[DFT (PBE)] Ba3Mn4Bi8 (P-1): net magnetic moment = 0.00 μB per atom
[r2SCAN meta-GGA] HfTiV2O8 (Cmm2): net magnetic moment = 0.17 μB per atom
[r2SCAN meta-GGA] Hg2CoNb2O8 (C2/c): net magnetic moment = 0.23 μB per atom
[r2SCAN meta-GGA] La2AlNiO6 (P4/mmm), -0.5% biaxial strain in the (001) plane: net magnetic moment = 0.05 μB per atom
[PBE0] RbK2Mn2F7 (I4/mmm), +0.5% biaxial strain in the (001) plane (remark: not the ground state): net magnetic moment = 0.83 μB per atom
[DFT-LDA] NbV (Pm-3m), on the lattice of NbW (remark: doubtful): net magnetic moment = 0.00 μB per atom
[DFT (PBEsol)] hexagonal Mn2P, on the lattice of Ru2P: net magnetic moment = 1.64 μB per atom
[DFT (PBEsol)] MnP-type FeP, +3% biaxial strain in the (010) plane, other dimensions held: net magnetic moment = 0.00 μB per atom
[DFT (PBEsol)] MnO (R-3m), -1% biaxial strain in the (0001) plane: net magnetic moment = 0.00 μB per atom
[r2SCAN+rVV10] 2H-VSe2 (P63/mmc): net magnetic moment = 0.33 μB per atom
[SCAN] cubic SrVO3 (Pm-3m), spins ferromagnetic (remark: doubtful): net magnetic moment = 0.20 μB per atom
[HSE06 hybrid DFT] VOCl (P2/c): net magnetic moment = 0.00 μB per atom
[DFT (PBEsol)] L11 CoPt (R-3m), -3% uniaxial strain along [0001]: net magnetic moment = 1.05 μB per atom [observed: unstrained CoPt (L1_0, P4/mmm): saturation moment per atom 0.95 μB (sample only partially ordered, neutron diffraction)]
[rSCAN] RhNi2Cu (Cmmm) (remark: doubtful): net magnetic moment = 0.37 μB per atom
[DFT (PBEsol)] NiMn2S4 (Fd-3m), on the lattice of NiCo2S4: net magnetic moment = 0.57 μB per atom
[WC] Co6Pd (P-3m1), +1.5% biaxial strain in the (0001) plane: net magnetic moment = 1.46 μB per atom